Calculated properties

CCSD(T)//ωB97X-D3(BJ) gives the gas-phase DEA process e⁻ + Ag(PF<sub>3</sub>) → Ag + PF<sub>3</sub>⁻ (remark: not checked against measurements) a 0 K thermochemical threshold energy of 0.49 eV.
r²SCAN+rVV10 gives Hf<sub>0.5</sub>Zr<sub>0.5</sub>O<sub>2</sub>:La (12.5 cat%) in the monoclinic P21/c phase with compensating V_O on 3.12% of sites (epitaxially strained to the (001) plane of the polar phase at +2% biaxial strain, in its own lowest-energy orientation, single Hf<sub>14</sub>Zr<sub>14</sub>La<sub>4</sub>O<sub>62</sub> SQS) a cell volume divided by the number of cation sites of 36.15 Å3 and a (σ<sub>xx</sub> + σ<sub>yy</sub>)/2 with z along the plane normal, tensile positive of 0.2 GPa.
transition-state theory on rev-vdW-DF2//r²SCAN+rVV10 gives MoCl5 adsorbed on a full inhibitor layer of butanal (bound by butanal → C4H7O* + H*; 3.8 per nm²), less one molecule per cell, on bare C54-TiSi2(001) (1.57 nm² cell, gas at 10 Pa) (remark: not checked against measurements; a better pose may have been missed; the slab has a lower form; with estimated vibrations) a log10(equilibrium coverage) of the molecularly adsorbed species at 400 °C, as a fraction of sites and with reactions neglected of -3.4.
ωB97M-V//ωB97X-D3(BJ) gives the MoBr<sub>4</sub>⁺ + O + 2e⁻ channel in electron ionization of gaseous MoOBr<sub>4</sub> (remark: not checked against measurements) a 0 K thermochemical threshold energy of 12.87 eV.
rev-vdW-DF2 gives solid Al2(NHtBu)2(NMe2)4 (P21/c molecular crystal with 2 formula units in the primitive unit cell) a d<sub>avg</sub>(Al–N) of 1.894 Å, a smallest intermolecular H–H separation of 2.06 Å, a closest intermolecular C···H contact of 2.81 Å and a smallest intermolecular C–C separation of 3.65 Å.
DD-PBE0 on r²SCAN+rVV10 geometries gives a rutile TiO<sub>2</sub> supercell (8 formula units) with 1 Al and 1 Ta substituting for Ti atoms (coherent (110) epitaxy on IrO<sub>2</sub>, most stable of the configurations tested, Cm) (remark: not checked against measurements; for one orientation of the dopants) a computed energy band gap of 3.40 eV.
optB88-vdW//r²SCAN+rVV10 gives bis(cyclopentadienyl)ruthenium adsorbed on chlorinated monoclinic HfO2(-111), with 2.3 terminal Cl and 6.9 bridging Cl per nm² (1.31 nm² cell) (remark: not checked against measurements; includes the strain of a crowded layer) an energy of molecular adsorption, with negative values meaning bound of -0.60 eV.
scalar-relativistic MP2 predicts that an isolated pair of neutral Fe and Rb atoms (lowest electronic state found, head-on collision, by centre-of-mass energy) (remark: not checked against measurements; less sure, as one determinant describes the pair poorly; far from CCSD(T), as second order isn't enough) has a r<sub>min</sub> at 10 eV of 1.525 Å.
r²SCAN+rVV10 predicts that Pca2₁ HfO<sub>2</sub> with 12.5% Al on cation sites and 6.25% F on anion sites (fully relaxed, one Hf<sub>28</sub>Al<sub>4</sub>O<sub>60</sub>F<sub>4</sub> special quasirandom structure (SQS), single-domain, x_1 along the long axis and x_3 along P, with P referenced to fluorite) (remark: not checked against measurements; a more distorted form of the stress-free polar phase is lower; uncertain, as one strain is very soft) has a piezoelectric charge coefficient (d33) of -1.7 pm/V, a piezoelectric charge coefficient (d31) of -10.5 pm/V, a piezoelectric charge coefficient (d32) of -2.1 pm/V, a piezoelectric charge coefficient (d15) of -9.4 pm/V and a piezoelectric charge coefficient (d24) of 4.9 pm/V.
r²SCAN+rVV10 gives wurtzite AlN alloyed with Sc at 50% of the cation sites ((0001)-oriented film at +2% biaxial strain, single Al<sub>24</sub>Sc<sub>24</sub>N<sub>48</sub> special quasirandom structure, monodomain) (remark: not checked against measurements) a piezoelectric charge constant d<sub>33</sub>,f of a clamped film, perpendicular to the film plane of 51.47 pm/V.
r²SCAN-D4//ωB97X-D3(BJ) predicts that the gas-phase dissociative ionization e⁻ + GaMe2(NSi2H6) → GaMe2 + NSi2H6⁺ (rearranged) + 2 e⁻ (remark: not checked against measurements) has a 0 K thermochemical threshold energy of 10.07 eV.
transition-state theory on optB88-vdW//r²SCAN+rVV10 predicts that tetrakis(dimethylamido)hafnium adsorbed on a full inhibitor layer of butyltrihydroxysilane (bound by Si(nBu)(OH)3 + NH2* → SiC4H11O3* + NH3; 3.4 per nm²), less one molecule per cell, on amorphous Si<sub>3</sub>N<sub>4</sub> with 4.3 NH<sub>2</sub> and 4.3 NH per 100 Å² of surface (surface cell area 1.16 nm², p = 10 Pa) (remark: not checked against measurements; one patch of a glass that a learned potential made; the reference layer relaxed to a lower form; the slab has a lower form; with estimated vibrations) has a log10(equilibrium coverage) of the molecularly adsorbed species at 250 °C, as a fraction of sites and with reactions neglected of -0.3.
DFT (LDA) gives ZrO<sub>2</sub>:Ce (Pca2₁, Ce on 12.5% of cation sites) (one Zr<sub>28</sub>Ce<sub>4</sub>O<sub>64</sub> quasi-random supercell as a single-domain (001) film, equibiaxial strain of +2%, Voigt axes set with 1 on the long axis and 3 on the polarization vector counted from the fluorite structure) (remark: not checked against measurements) a C<sub>11</sub> of 293 GPa, a C<sub>22</sub> of 361 GPa, a C<sub>33</sub> of 331 GPa, a C<sub>23</sub> of 123 GPa, a C<sub>13</sub> of 103 GPa and a C<sub>12</sub> of 107 GPa.
RPBE//rev-vdW-DF2 predicts that Al(N(CH<sub>3</sub>)<sub>2</sub>)F* → Al(N(CH<sub>3</sub>)<sub>2</sub>)* + F* on the Al/Ir-terminated IrAl(110) surface (remark: this method puts whole depositions too far uphill) has an energy change of the surface reaction, each species adsorbed on its own of 0.85 eV.
DFT (LDA) gives wurtzite GaN with Zn on 8.33% of the cation sites and Si on 8.33% of the cation sites (stress-free, one quasi-random Ga40Zn4Si4N48 cell, single domain) (remark: not checked against measurements) a C<sub>11</sub> of 362 GPa, a C<sub>12</sub> of 138 GPa, a C<sub>13</sub> of 102 GPa, a C<sub>33</sub> of 400 GPa and a C<sub>44</sub> of 94 GPa.
DFT-PBEsol gives polar orthorhombic (Pca21) Hf0.5Zr0.5O2 with Y on 6.25% of the cation sites and Ta on 6.25% of the cation sites ((001) film at +2% biaxial strain, one quasi-random Hf14Zr14Y2Ta2O64 cell) (remark: not checked against measurements) a ⟨ε^S⟩, static relative permittivity of 27.8, a static dielectric constant perpendicular to the film plane at constant strain of 27.6, a ⟨ε<sub>∞</sub>⟩ of 5.32, a static relative permittivity ε<sub>r</sub> along the long axis a at constant strain of 23.1, a static relative permittivity ε<sub>r</sub> along the b axis at constant strain of 32.6 and a clamped static relative permittivity along the polar axis c of 27.6.